We ran RPBE on the (111) face of cubic Ti2C (slab: large) and found that its adsorption energy of Cl by RPBE is -2.85 eV.